Calculated properties

[r2SCAN+U] MgW4O12 (magnesium tungsten oxide) (space group P1, no. 1): total magnetic moment per atom = 0.0 μB per atom
[r2SCAN] TiRh5Ga4 (space group P4/mmm): average net Bader charge per Ti atom = 1.48 e, average net Bader charge per Rh atom = -0.82 e, average net Bader charge per Ga atom = 0.65 e